r²SCAN+rVV10 gives Sn0.65In0.35Ox glass (remark: a learned potential made the glass) a minimum thermal conductivity at 300 K (Cahill-Pohl model) of 0.93 W m⁻¹ K⁻¹, a high-temperature limit of the Cahill-Pohl minimum thermal conductivity of 1.0 W m⁻¹ K⁻¹, a longitudinal speed of sound of 5.11 km/s and a transverse sound velocity of 2.60 km/s. r2SCAN meta-GGA predicts that zirconium aluminum oxynitride glass (Al/(Zr+Al) = 0.1, N/(N+O) = 0.35) (remark: a learned potential made the glass) has an εs of 28.577.